Calculated properties

With r2SCAN, we obtain for CsTlBr₂F₂ in P4/mmm a mass density of 4.97 g/cm³ and a formation energy with respect to competing phases of 49 meV/atom.

With r²SCAN+rVV10, we obtain for Ti₂O₃(CNO)₂ in C2/m a mass density of 2.61 g/cm³, a formation energy with respect to competing phases of 753 meV/atom and an atomisation energy per atom of 5.75 eV per atom.